Simulation summary

With HSE06 (relaxed in HSE06), we obtain for substitutional F at the O site in amorphous InGaZnO4 (at the oxygen site whose three bonds to indium measured 2.05, 2.06 and 2.12 Å before defect formation) (remark: a learned potential made the glass; not checked against measurements; one site in one model; includes a lasting rearrangement of the glass) a charge-state transition level (+/-) under the CBM of -1.12 eV.